Computed values

We ran HSE on TiCo₆Si₆ (space group P6/mmm) and found that its mean density of states in a window of roughly ±0.4 eV centred on E_F is 0.240 states/eV per atom, its spin polarization near the Fermi level is -1.83 % and its largest atomic spin magnetic moment is 0.709 μB.
When substitutional Ga on the Cu site in B2 PdCu (space group Pm3̄m) (with 3.7% gallium) is calculated with HLE17 (remark: doubtful), the mean density of states in a window of roughly ±0.4 eV centred on E_F is 0.258 states/eV per atom.
We ran r²SCAN on Ag substituting for Cu in LuCu6O8 (space group Fm-3m) (16.7% Ag) and found that its mean density of states in a window of roughly ±0.4 eV centred on E_F is 0.435 states/eV per atom.
We ran SOGGA11 on substitutional Ag on the Mg site (site 3 of 3) in Ba₂Mg₄Sn₃Ge (space group C222) (site fraction 1/12) and found that its mean density of states in a window of roughly ±0.4 eV centred on E_F is 0.339 states/eV per atom.
We ran SG4 on substitutional Ni on the Si site (4-fold site) in Ca₂MgPt₄Si₃ (space group P4̄m2) (site fraction 1/12) and found that its mean density of states in a window of roughly ±0.4 eV centred on E_F is 0.528 states/eV per atom.
When a Re substitutional (11-fold site) in Ti (space group P6/mmm) (site fraction 1/36) is calculated with r2SCAN+rVV10+SOC, the mean density of states in a window of roughly ±0.4 eV centred on E_F is 1.069 states/eV per atom.
When Pd5CuSe8 (space group I-4m2) is calculated with r2SCAN+SOC, the mean density of states in a window of roughly ±0.4 eV centred on E_F is 0.472 states/eV per atom.
When Cu substituting for Pt in Ir3Pt (space group I4/mmm) (1 in 8) is calculated with MS-B86bl, the mean density of states in a window of roughly ±0.4 eV centred on E_F is 1.076 states/eV per atom.
We ran GGA-PBEsol on substitutional Hf on the Zr site (site 2 of 2) in Zr₄TiN₅ (space group R3̄m) (with 25% hafnium) and found that its mean density of states in a window of roughly ±0.4 eV centred on E_F is 0.343 states/eV per atom.
When BaMgCu2 (space group P63/mmc) is calculated with optB86b-vdW, the mean density of states in a window of roughly ±0.4 eV centred on E_F is 0.525 states/eV per atom.
When substitutional Cd on the Mg site in Mg₃Ir₂CuIn₃ (space group P6̄2m) (site fraction 1/9) is calculated with r2SCAN+SOC, the mean density of states in a window of roughly ±0.4 eV centred on E_F is 0.401 states/eV per atom.
We ran r²SCAN on neutral Co on the Cr site in CoCrFeO₄ (space group Imma) (28-atom host supercell) (remark: not the ground state) and found that its mean density of states in a window of roughly ±0.4 eV centred on E_F is 0.486 states/eV per atom, its spin polarization near the Fermi level is -5.09 %, its total spin moment per cell is 43.73 μB and its largest atomic spin magnetic moment is 3.859 μB.